Compound & Symmetry & System & Functional & Remark & Result \\
\hline
Ag3VSe3S & R3m, No. 160 & n-type carriers & r2SCAN+SOC & The undoped crystal's own electrons and holes change the coefficient by 10 μV/K or more up to 10¹⁹ per cm³ at 600 K and up to 10²⁰ at 900 K, and the second set's often at heavier doping and lower temperature too. Those values, of which some even have their sign reversed, hang on the gap, and on giving electrons and holes the same relaxation time. r2SCAN usually makes a gap too narrow. HSE06 gives these bands a gap of 1.53 eV; The electrons are so heavy that they may hop rather than move in bands, which the calculation assumes & Seebeck coefficient at 300 K (doping 1e+18 per cm³) -821 μV/K; Seebeck coefficient at 300 K (doping 1e+19 per cm³) -623 μV/K; Seebeck coefficient at 300 K (doping 1e+20 per cm³) -425 μV/K; Seebeck coefficient at 300 K (doping 1e+21 per cm³) -228 μV/K \\
PdSe2O5 & C2/c, No. 15 & positive charge carriers (holes) & HSE06+SOC & - & Seebeck coefficient at 600 K (doping 1e+18 per cm³) 763 μV/K; Seebeck coefficient at 600 K (doping 1e+19 per cm³) 564 μV/K; Seebeck coefficient at 600 K (doping 1e+20 per cm³) 366 μV/K; Seebeck coefficient at 600 K (doping 1e+21 per cm³) 162 μV/K \\